{"formula": "Nb2AlC MAX phase", "sg": "P6_3/mmc", "case": "-1% biaxial strain in the (11-20) plane", "observed": "unstrained Nb2AlC (MAX phase, P63/mmc): band gap = 0 eV (a metal, no gap)", "xc": "PBE", "calculated band gap [eV]": 0.00}
{"formula": "MoO3", "sg": "Cmcm", "case": "+3% biaxial strain in the (010) plane", "observed": "unstrained MoO3 (Pnma): optical gap = 3.05 eV (approximate)", "xc": "rev-vdW-DF2", "calculated band gap [eV]": 0.00}
{"formula": "Al5BP6", "sg": "P3m1", "xc": "r2SCAN", "calculated band gap [eV]": 1.14}
{"formula": "Cd2AsCl", "sg": "R3m", "case": "+2.4% biaxial strain in the (0001) plane, other dimensions held", "xc": "PBEsol", "calculated band gap [eV]": 0.00}
{"formula": "Ti4RhAl7", "sg": "Pmmm", "xc": "r2SCAN", "calculated band gap [eV]": 0.00}
{"formula": "GeBiSbTe4", "case": "sheet, +3% biaxial strain in its plane", "xc": "PBE0@PBE", "calculated band gap [eV]": 1.11}
{"formula": "BiSbTe3", "case": "2D sheet", "xc": "PBEsol", "calculated band gap [eV]": 0.71}
{"formula": "Sn3HfO8", "sg": "P2", "xc": "HSE06@PBE", "calculated band gap [eV]": 4.03}
{"formula": "octalithium stannate", "sg": "R-3", "xc": "PBEsol", "calculated band gap [eV]": 4.04}
{"formula": "Mo9PtTiCu", "sg": "P4mm", "case": "on the lattice of Mo9PtNiCu", "xc": "PW91", "calculated band gap [eV]": 0.00}
{"formula": "Li2LuBiS4", "sg": "C2/m", "xc": "HSE06@PBE", "calculated band gap [eV]": 2.60}
{"formula": "ScV3As5", "sg": "P-62m", "case": "at 6 GPa", "xc": "PBE", "calculated band gap [eV]": 0.00}